missing O atom near the interface of amorphous Al2O3 with amorphous InGaZnO4, at a depth of 6.6 Å in amorphous InGaZnO4 from interface 2; TASK (remark: one site in one model; a metastable level in HSE06; includes a wider rearrangement of the stack; the same calculation in HSE06 missed its lab check); (+1/0) charge transition level above the a-InGaZnO4 VBM 1.45 eV
near-interfacial V_O defect with one H atom added, a-SiO2 on a-InGaZnO4, model #2, at a depth of 1.8 Å in amorphous SiO2 from interface 2; DFT (r2SCAN) (remark: one site in one model; the passivant doesn't stay bonded at the defect; includes a wider rearrangement of the stack; its depth differs with its charge; the same calculation in HSE06 missed its lab check); (+3/+1) charge transition level above the a-InGaZnO4 VBM 1.12 eV